When AuAsTe in Ima2, #46 is calculated with HSE06, the calculated band gap E_g is 0.00 eV.
We ran r2SCAN+rVV10 shifted to the HSE06 gap on C26H22Ag2F14O4S2 in P-1, #2 and found that its long-wavelength index of refraction is 1.67, its high-frequency relative permittivity is 2.79, its n(589 nm) is 1.70, its Δn (long-wavelength limit) is 0.165, its birefringence at 589 nm is 0.189 and its ν_d is 30.
When K3Cu2MnBr9 in P-3m1, #164 is calculated with r2SCAN+U+rVV10, the V/N is 27.1 A^3/atom.
When LaNi4P2 in P42/mnm, #136 is calculated with r2SCAN, the mean Bader charge on lanthanum atoms is 1.49 e, the mean Bader charge on nickel atoms is 0.03 e and the mean Bader charge on phosphorus atoms is -0.81 e.
When Ti3Al2Sn in Cmmm, #65 is calculated with r2SCAN, the Ti 3d electron count per atom (filled states) is 3.0, the Ti 3d-band center vs. E_F (occupied states) is -1.45 eV, the Al 3p electron count per atom (filled states) is 2.4, the Al 3p-band center vs. E_F (occupied states) is -3.26 eV, the Sn 5s electron count per atom (filled states) is 1.3 and the Sn 5s-band center vs. E_F (occupied states) is -8.45 eV.
We ran r2SCAN on Gd2CuO4 in Cmce, #64 and found that its hole mass parallel to the c-axis is 0.39 m_0 and its hole effective mass along [010] is 0.41 m_0.
We ran r2SCAN on ScPtIn4 in Cmcm, #63 and found that its first-neighbor distance r(Pt–In) is 2.72 Å, its shortest In–In bond length is 2.89 Å and its first-neighbor distance r(Sc–Pt) is 2.95 Å.
When TiTaNb3 in C2/m, #12 is calculated with r2SCAN, the bulk modulus is 167 GPa.
When Na3MnIn3Br8 in R-3m, #166 is calculated with HSE06, the largest sphere-integrated Mn moment magnitude is 4.59 μ_B.
When Sc2Fe2CP2 in C2/m, #12 is calculated with r2SCAN, the worst-axis ρ_0λ is 29.6 ×10⁻¹⁶ Ω m².
We ran r2SCAN on V4AuC2S in P-6m2 and found that its CIELAB lightness L* is 81, its CIE 1976 a* coordinate is -1, its colour coordinate b* is 4 and its C* value in CIELAB color space is 5.
We ran r2SCAN+rVV10 on CaSnBi in Cmcm, #63 and found that its DOS at the Fermi level is 0.50 per eV per atom.